Calculated properties

compound	case	theory	remark	C_Q (e²qQ/h) of ¹⁷O [MHz]	asymmetry parameter of the nuclear quadrupole interaction
amorphous InGaZnO$_4$ with a low mass density of 5.53 g cm⁻³	O atom (bonded to 1 In and 2 Ga at 1.84 to 2.18 Å), defect-free, quenched sample 3	r²SCAN	such values missed their lab check; a learned potential made the glass	5.66	0.40